DFT results

HSE06//r2SCAN+rVV10 run on initially clean β-Si3N4(10-10) surface after adsorption of 4.5 HBr molecules per nm², reaction HBr(g) → HBr(surface, split or whole), cell area 1.32 nm² (remark: not checked against measurements; a rebuilt layer, which a real surface needn't reach) finished: mean reaction energy (from zero up to this coverage) = -3.47 eV, mean reaction energy (from 3.0 per nm² up to this coverage) = -2.33 eV